DFT (PBEsol) predicts that orthorhombic NiCu$_6$ in No. 69 has a lowest optical phonon frequency at Γ (imaginary shown as negative) of -58.18 cm^-1. HSE06 hybrid DFT predicts that tetragonal Hf$_2$Cu$_2$SnSiAs$_2$ in No. 115 has a lowest optical phonon frequency at Γ (imaginary shown as negative) of 69.40 cm^-1. DFT-LDA gives rhombohedral CClN in No. 160 a lowest optical phonon frequency at Γ (imaginary shown as negative) of 155.2 cm^-1. DFT (PBEsol) gives orthorhombic Ni$_2$Ru$_3$ in No. 71 a lowest optical phonon frequency at Γ (imaginary shown as negative) of 128.6 cm^-1. PET-MAD-S 1.6+D3(BJ) (machine-learned potential) gives tetragonal CuCd$_2$GaS$_4$ in No. 121 a lowest optical phonon frequency at Γ (imaginary shown as negative) of 58.73 cm^-1. DFT (PBEsol) gives rhombohedral La$_2$ScTe in No. 166 a lowest optical phonon frequency at Γ (imaginary shown as negative) of 77.65 cm^-1. MACE-MPA-0 (machine-learned potential) gives CoAuSn in I4/mmm a lowest optical phonon frequency at Γ (imaginary shown as negative) of 57.01 cm^-1. MACE-MPA-0 (machine-learned potential) predicts that rhombohedral Sc$_2$InGaO$_6$ in No. 146 has a lowest optical phonon frequency at Γ (imaginary shown as negative) of 143.1 cm^-1.